Simulation summary

Crystal, Case, Functional, Remark, First VDE of the corresponding monoanion [eV]
gaseous Os(OH)4, name: tetrahydroxoosmium, PBE0-D3(BJ)//ωB97X-D3(BJ), not checked against measurements, 2.62